First-principles data

Within r2SCAN+rVV10, ordered HgSe0.25S0.75(110) (Pmn21) is found to have a γ_surf of 0.27 J/m2. Within r2SCAN meta-GGA, ScInS3 (Fddd) (temperature: 300) is found to have a lattice thermal conductivity κL in the c direction at room temperature from the phonon BTE with the r2SCAN functional of 1.63 W/(m·K). Within r2SCAN meta-GGA, sodium tetracyanoborate (Fd-3m) is found to have a net spin moment of 0.00 Bohr magnetons per atom. Within HSE06 with spin-orbit coupling where it matters, over all directions, Ga2GeSe (I-42d) is found to have an electron effective mass of 0.07 m_0.